Zr<sub>3</sub>B<sub>4</sub>C in No. 166
functional: a learned potential, quasi-harmonic to first order, on a structure that the potential relaxed and DFT didn't
α<sub>c</sub> (300 K, MLIP): 5.8 ppm/K

TiCoB<sub>3</sub> in No. 63
functional: a learned potential, quasi-harmonic to first order, on a structure that the potential relaxed and DFT didn't
α<sub>c</sub> (300 K, MLIP): 4.9 ppm/K

La<sub>3</sub>TiBi<sub>2</sub>Sb<sub>3</sub> in No. 193
functional: a learned potential, quasi-harmonic to first order, on a structure that the potential relaxed and DFT didn't
α<sub>c</sub> (300 K, MLIP): 12.9 ppm/K

MgNiN in No. 187
functional: a learned potential, quasi-harmonic to first order, on a structure that the potential relaxed and DFT didn't
α<sub>c</sub> (300 K, MLIP): 1.1 ppm/K

Ni<sub>3</sub>MnO<sub>4</sub> in No. 166
functional: a learned potential, quasi-harmonic to first order, on a structure that the potential relaxed and DFT didn't
α<sub>c</sub> (300 K, MLIP): 10.5 ppm/K

Zr5Ir3H in P63/mcm
functional: a learned potential, quasi-harmonic to first order, on a structure that the potential relaxed and DFT didn't
α<sub>c</sub> (300 K, MLIP): 13.0 ppm/K

GdCo<sub>4</sub>B<sub>4</sub> in No. 86
functional: a learned potential, quasi-harmonic to first order, on a structure that the potential relaxed and DFT didn't
α<sub>c</sub> (300 K, MLIP): 5.8 ppm/K

La<sub>3</sub>ScO in No. 221
functional: PET-OMat, quasi-harmonic to first order, on a structure that the potential relaxed and DFT didn't
α<sub>c</sub> (300 K, MLIP): 11.9 ppm/K